DFT results

a-InGaZnO4 obtained at a quenching rate of 270 K ps⁻¹, O atom (bonded to 3 In and 1 Zn; 2.92 Å from the defect) at interstitial H (charge +1; as a hydroxyl; nearest metals Zn at 2.4 Å, Zn at 2.5 Å, Zn at 2.6 Å, Ga at 2.6 Å and In at 2.6 Å) by r2SCAN (remark: such values missed their lab check; a learned potential made the glass) -> ¹⁷O quadrupolar coupling constant C_Q 2.58 MHz, electric-field-gradient (EFG) asymmetry η 0.14
a-InGaZnO (In:Ga:Zn = 2:1:1), In atom (bonded to 5 O and 1 H; to 6 O without the defect; 2.07 Å from the defect) at interstitial H (charge -1; as H on metal; nearest metals Zn at 1.7 Å, Zn at 1.8 Å, In at 2.1 Å, In at 3.1 Å and In at 3.3 Å) by HSE06 on r²SCAN geometries (remark: such values missed their lab check, which had only other elements; a learned potential made the glass; usually not the lowest form at this charge) -> ¹¹⁵In quadrupole coupling C_Q (eQV_zz/h) -179 MHz